Computed values

Compound & Case & Method & Remark & log10 of the ratio of the uptake rate on Mo(110) to that on SiO2 at 150 °C & log10 of the ratio of the uptake rate on Mo(110) to that on SiO2 at 250 °C & log10 of the ratio of the uptake rate on Mo(110) to that on SiO2 at 350 °C \\
\hline
clean Mo(110) surface versus an a-SiO2 surface with 4.1 OH groups per nm² & initial uptake of HfCl4 with no inhibitor, partial pressure of the precursor: 10 Pa & transition-state theory on r²SCAN+rVV10 (no better than guessing on published processes) & this method missed its lab check on sticking probabilities; first steps on ideal surfaces, not a film's selectivity; one patch of a glass that a learned potential made; the slab has a lower form; this approach missed its lab check on selectivity; uptake on Mo(110) may be too high & 0.0 & 0.0 & 0.0 \\